First-principles data

formula & space group & method & remark & theoretical E$_g$^dir [eV] \\
\hline
Na5PrW4O16 & I41/a & HSE06 & 4f levels left out & 5.83 \\